Formula	Space group	Theory	Shear modulus [GPa]	Young's modulus [GPa]
SbAs	No. 160	r2SCAN+D4	29	71